Calculated properties

r²SCAN+rVV10 predicts that Cd replacing In in antiperovskite InCo3N (1 in 7) has a near-Fermi-level density of states (DOS, window half-width ≈ 0.4 eV) of 0.406 states/eV per atom, a near-E_F spin polarization of -52.24 %, a total magnetic moment per cell of 23.45 Bohr magnetons and a largest local spin magnetic moment μ_spin of 1.155 Bohr magnetons.